Computed values

Hf2PdNi3Al2 [P3m1]
functional: MS-B86bl
N(E) within ~0.2 eV of E<sub>F</sub>: 0.584 states/eV per atom

TiNbSi4 [F222], (110) surface, 8.3 Å film
functional: DFT (PBEsol)
N(E) within ~0.2 eV of E<sub>F</sub>: 0.475 states/eV per atom